Simulation summary

Calculations on a vacuum-separated HfO2 (101) slab containing 6 cation planes and constructed from the tetragonal structure (space group P42/nmc) (indexed with a = 3.6 Å, b = 3.6 Å, c = 5.2 Å, clean slab, 1 Hf replaced by Be in the middle layers, with 1 O vacancy, per 45 Å² cell) with one-shot HSE06 on r2SCAN+rVV10 orbitals and geometries (remark: not checked against measurements; the doped film is only metastable) yield a solution energy (taking up wurtzite BeO and giving off monoclinic HfO2) of 2.906 eV per Be.